Task: estimate the LAK on r²SCAN geometries result for an O atom (bonded to 1 In and 2 Ga; 3.30 Å from the defect) at an O vacancy holding one H (charge +1; as H on metal; the missing O was bonded to 3 In and 1 Ga; nearest metals In at 2.2 Å, Ga at 2.3 Å, In at 2.3 Å, In at 2.7 Å and Ga at 3.6 Å) in InGaZnO4 (amorphous) (remark: such values missed their lab check; a learned potential made the glass).
Answer: ¹⁷O NMR quadrupolar coupling parameter C_Q 4.53 MHz